Simulation summary

When calcium on the yttrium site (CaY) in tetragonal Mg2YPd3 in P4/mmm (on 1 of 4 sublattice sites) is calculated with r2SCAN, the cell length a is 3.279 angstrom, the cell length c is 9.838 angstrom, the average distance from the dopant site to its 14 nearest neighbors is 3.137 angstrom and the change in average atomic volume is -0.358 %.
We ran PBEsol on tetragonal MgSc2Mn in P4/mmm and found that its cell length a is 3.153 angstrom, its cell length c is 7.744 angstrom, its crystallographic density Dx is 3.648 g/cm3, its mean nearest-neighbour (NN) spacing is 2.802 angstrom and its minimum atomic pair distance r_min is 2.685 angstrom.
When cadmium on the copper site (CdCu) in cubic CoCuAl in F-43m (on 1 of 16 sublattice sites) is calculated with r2SCAN, the cell length a is 5.626 angstrom, the average distance from the dopant site to its 8 nearest neighbors is 2.664 angstrom and the change in average atomic volume is 8.194 %.
When zinc on the aluminum site (ZnAl) (site 1 of 4) in tetragonal Co3Cu4Al7 in P4/mmm (14.3% Zn substitution) is calculated with PBEsol, the cell length a is 2.885 angstrom, the cell length c is 20.38 angstrom, the average distance from the dopant site to its 14 nearest neighbors is 2.664 angstrom and the change in average atomic volume is -0.393 %.
When chlorine on the sulfur site (ClS) (site 3 of 4) in orthorhombic CuPbAsS3 in Pmn21 (on 1 of 12 sublattice sites) is calculated with r2SCAN, the cell length a is 7.616 angstrom, the lattice constant b is 8.097 angstrom, the cell length c is 9.075 angstrom, the average distance from the dopant site to its 2 nearest neighbors is 2.953 angstrom and the change in average atomic volume is 0.722 %.
We ran r2SCAN on sodium on the rubidium site (NaRb) (site 1 of 3) in monoclinic ordered Rb1.5K0.5AuSb in Pm (on 1 of 12 sublattice sites) and found that its cell length a is 6.598 angstrom, its lattice constant b is 6.795 angstrom, its cell length c is 6.798 angstrom, its average distance from the dopant site to its 15 nearest neighbors is 3.942 angstrom and its change in average atomic volume is -1.833 %.
We ran r2SCAN on bismuth on the niobium site (BiNb) in rhombohedral perovskite KNbO3 (on 1 of 7 sublattice sites) and found that its cell length a is 5.701 angstrom, its cell length c is 6.996 angstrom, its average distance from the dopant site to its 6 nearest neighbors is 2.091 angstrom and its change in average atomic volume is 0.902 %.
We ran r2SCAN on zinc on the lithium site (ZnLi) in orthorhombic KLi2As in Pmmn (on 1 of 32 sublattice sites) and found that its cell length a is 4.441 angstrom, its lattice constant b is 6.638 angstrom, its cell length c is 6.349 angstrom, its average distance from the dopant site to its 6 nearest neighbors is 2.652 angstrom and its change in average atomic volume is 0.566 %.
When Mg substituting for Mn in CrMnRh6 in P4/mmm (1 in 4) is calculated with PBEsol, the cell length a is 5.306 angstrom, the cell length c is 3.742 angstrom, the average distance from the dopant site to its 12 nearest neighbors is 2.704 angstrom and the change in average atomic volume is 0.644 %.
We ran r2SCAN on potassium on the calcium site (KCa) in tetragonal CsCaP in P4/nmm (on 1 of 8 sublattice sites) and found that its cell length a is 5.117 angstrom, its cell length c is 8.133 angstrom, its average distance from the dopant site to its 4 nearest neighbors is 3.105 angstrom and its change in average atomic volume is 1.751 %.
When chlorine on the selenium site (ClSe) in rhombohedral ordered YTe0.5Se0.5 in R3m (on 1 of 7 sublattice sites) is calculated with r2SCAN, the cell length a is 4.093 angstrom, the cell length c is 21.84 angstrom, the average distance from the dopant site to its 6 nearest neighbors is 2.867 angstrom and the change in average atomic volume is -0.667 %.
We ran r2SCAN on Sb substituting for Te in RbAuTe in P63/mmc (1 in 8) and found that its cell length a is 4.705 angstrom, its cell length c is 10.63 angstrom, its average distance from the dopant site to its 3 nearest neighbors is 2.637 angstrom and its change in average atomic volume is 0.256 %.
When tantalum on the magnesium site (TaMg) in rhombohedral MgLa2GeO6 in R-3 (on 1 of 4 sublattice sites) is calculated with r2SCAN, the cell length a is 5.585 angstrom, the cell length c is 13.28 angstrom, the average distance from the dopant site to its 6 nearest neighbors is 2.148 angstrom and the change in average atomic volume is 1.952 %.
When a slab cut parallel to the (11-20) plane of IrB (with a thickness of about 14 Å) is calculated with PBEsol, the cell length a is 2.694 angstrom, the lattice constant b is 5.230 angstrom, the mean nearest-neighbour (NN) spacing is 2.152 angstrom and the out-of-plane distance between the outermost atoms is 11.98 angstrom.
We ran r²SCAN+D3(BJ) on phosphorus on the tellurium site (PTe) (site 2 of 4) in trigonal ordered Hf0.5Ti0.5SeTe in P3m1 (on 1 of 12 sublattice sites) and found that its cell length a is 3.750 angstrom, its cell length c is 25.27 angstrom, its average distance from the dopant site to its 3 nearest neighbors is 2.428 angstrom and its change in average atomic volume is -2.144 %.
When Hf3B2Bi in P63/mmc is calculated with r2SCAN, the cell length a is 3.486 angstrom and the cell length c is 20.02 angstrom.
When Pd substituting for Si in YSi2 in P6/mmm (1 in 16) is calculated with r2SCAN, the cell length a is 4.070 angstrom, the cell length c is 3.987 angstrom and the average distance from the dopant site to its 3 nearest neighbors is 2.344 angstrom.
When trigonal Ir2BiO6 in P-31m is calculated with r2SCAN (remark: not the ground state), the cell length a is 5.275 angstrom, the cell length c is 4.788 angstrom, the crystallographic density Dx is 9.924 g/cm3, the mean nearest-neighbour (NN) spacing is 2.021 angstrom and the minimum atomic pair distance r_min is 1.980 angstrom.
When D022 NbAl3 in I4/mmm is calculated with r2SCAN, the cell length a is 3.830 angstrom and the cell length c is 8.569 angstrom. When it is measured, a = 3.841, c = 8.609 Å (D0_22).
When tetragonal Au4Sn in I4/m is calculated with PBEsol, the cell length a is 6.599 angstrom, the cell length c is 4.154 angstrom, the crystallographic density Dx is 16.64 g/cm3, the mean nearest-neighbour (NN) spacing is 2.917 angstrom and the average nearest-neighbor distance around Au (CN = 12) is 2.945 angstrom.
We ran r2SCAN on cubic RhGaSb in F-43m and found that its cell length a is 6.125 angstrom, its crystallographic density Dx is 8.509 g/cm3, its mean nearest-neighbour (NN) spacing is 2.652 angstrom and its minimum atomic pair distance r_min is 2.652 angstrom.
When rhombohedral Ca2Rh3Zn in R-3m is calculated with r2SCAN, the cell length a is 5.431 angstrom and the cell length c is 12.42 angstrom.
When I substituting for Se (next to 2 Al) in LaAlSe3 in C2/m (1 in 18) is calculated with r2SCAN, the cell length a is 12.85 angstrom, the lattice constant b is 9.429 angstrom, the cell length c is 4.433 angstrom, the average distance from the dopant site to its 2 nearest neighbors is 3.138 angstrom and the change in average atomic volume is 0.802 %.
When gold on the palladium site (AuPd) (next to 8 Ni and 4 Pd) in monoclinic PtPd3Ni4 in C2/m (on 1 of 12 sublattice sites) is calculated with r2SCAN (remark: doubtful: the cells may differ in a second way, such as a distortion that only some of them made, so their differences needn't come from the stated change), the cell length a is 5.427 angstrom, the lattice constant b is 5.405 angstrom, the cell length c is 7.651 angstrom and the change in average atomic volume is 0.889 %.
We ran r2SCAN on vanadium on the tantalum site (site 2 of 2) in rhombohedral Ta4TiC5 in R-3m (on 1 of 16 sublattice sites) and found that its cell length a is 3.133 angstrom, its cell length c is 38.26 angstrom, its average distance from the dopant site to its 6 nearest neighbors is 2.196 angstrom and its change in average atomic volume is -0.801 %.
We ran r2SCAN on gallium on the mercury site (GaHg) in tetragonal AgHg2AlTe4 in I-42m (on 1 of 8 sublattice sites) and found that its cell length a is 6.512 angstrom, its cell length c is 12.45 angstrom, its average distance from the dopant site to its 4 nearest neighbors is 2.712 angstrom and its change in average atomic volume is -0.222 %.
We ran r2SCAN on Cr substituting for Mn in VMnFeCo in F-43m (1 in 8) (remark: doubtful) and found that its cell length a is 5.814 angstrom, its average distance from the dopant site to its 8 nearest neighbors is 2.520 angstrom and its change in average atomic volume is -0.403 %.
We ran r2SCAN on cadmium on the indium site (CdIn) in tetragonal Pd2ZnIn in P4/mmm (on 1 of 8 sublattice sites) and found that its cell length a is 3.038 angstrom, its cell length c is 6.781 angstrom, its average distance from the dopant site to its 14 nearest neighbors is 2.974 angstrom and its change in average atomic volume is -0.251 %.
When Cr substituting for Si in Si in Ia-3 (1 in 64) is calculated with r2SCAN, the cell length a is 6.639 angstrom, the average distance from the dopant site to its 4 nearest neighbors is 2.442 angstrom and the change in average atomic volume is -0.356 %.
When rhombohedral CsTlBr2 in R-3m is calculated with r2SCAN, the cell length a is 4.947 angstrom and the cell length c is 24.17 angstrom.
When magnesium on the copper site (MgCu) in cubic Pt7Cu in Fm-3m (on 1 of 4 sublattice sites) is calculated with r2SCAN, the cell length a is 7.820 angstrom, the average distance from the dopant site to its 12 nearest neighbors is 2.781 angstrom and the change in average atomic volume is 0.552 %.
We ran r2SCAN on Ag substituting for Ni (site 2 of 2) in Co3Ni4 in I4/mmm (25% Ag) and found that its cell length a is 2.541 angstrom, its cell length c is 25.18 angstrom, its average distance from the dopant site to its 12 nearest neighbors is 2.689 angstrom and its change in average atomic volume is 9.532 %.